* bare Ir(111) surface, ordered monolayer of the phosphonic acid C2H7O3P (R-PO(OH)2 → RPO3H* + ½ H2, R = ethyl), areal density 4.49 nm⁻², 2-molecule supercell: optB88-vdW on rev-vdW-DF2 geometries (remark: not checked against measurements; noisy by about 0.05 eV) surface work function prior to functionalisation 5.77 eV